Calculations on VAl [P-6m2] (+3% biaxial strain parallel to (0001)) with PET-OMat-S (machine-learned potential) (remark: without LO-TO splitting) yield a highest optical phonon frequency at Γ of 369 cm-1.